DFT results

## La₃LuBeS₇ in P6₃
DFT-r2SCAN results
energy separation between the two highest valence bands: 0.00 eV

## TlScP₂Se₇ in C2
r2SCAN+rVV10 results
energy separation between the two highest valence bands: 0.05 eV

## SeF in P1
r2SCAN+rVV10 results
energy separation between the two highest valence bands: 0.29 eV

## KTl₂YBr₆ in R3
r2SCAN+rVV10 results
energy separation between the two highest valence bands: 0.08 eV

## Na5AgAs2 in P63/mmc
r2SCAN+rVV10 results
energy separation between the two highest valence bands: 0.00 eV

## KAlS₄ in P-1
r2SCAN+rVV10 results
energy separation between the two highest valence bands: 0.10 eV

## KSb(NO₃)F₃ in Pbca
DFT-r2SCAN results
energy separation between the two highest valence bands: 0.00 eV

## BaCeW2N6 in Amm2
DFT-r2SCAN results
energy separation between the two highest valence bands: 0.61 eV

## La₂ONCl in C2/m
DFT-r2SCAN results
energy separation between the two highest valence bands: 0.05 eV

## C₄H₂Cl₂N₂S in P2₁/c
r2SCAN+rVV10 results
energy separation between the two highest valence bands: 0.00 eV

## BiPaO₄ in I4₁/amd
DFT-r2SCAN results
energy separation between the two highest valence bands: 0.00 eV

## C12H6O2S2 in P21/c
r2SCAN+rVV10 results
energy separation between the two highest valence bands: 0.00 eV

## Ba2ThBe2As4 in C2/m
r2SCAN+rVV10 results
energy separation between the two highest valence bands: 0.42 eV

## C₂H₁₀K₄N₂OPbSe₄ in P-1
r2SCAN+rVV10 results
energy separation between the two highest valence bands: 0.00 eV

## BaScBS₄ in P2₁/m
DFT-r2SCAN results
energy separation between the two highest valence bands: 0.60 eV

## Tl2PbBeCl6 in R3
r2SCAN+rVV10 results
energy separation between the two highest valence bands: 0.23 eV